First-principles data

| Compound | Symmetry | Theory | Result |
|---|---|---|---|
| Sc3HfN4 | Cmmm | optB88-vdW | density of electronic states g(E) within roughly 0.2 eV on either side of the Fermi level 0.147 states/eV per atom |
| hexagonal TiCoGe | P-62m, no. 189 | LDA | density of electronic states g(E) within roughly 0.2 eV on either side of the Fermi level 0.934 states/eV per atom; largest on-site spin moment 0.000 μB |